Calculated properties

compound, symmetry, functional, theoretical energy band gap [eV]
silver platinum scandium oxide AgPt2ScO4, "Immm, No. 71", GGA-PBEsol, 0.00
CoCuAl2 intermetallic, "P4/mmm, No. 123", MS2, 0.00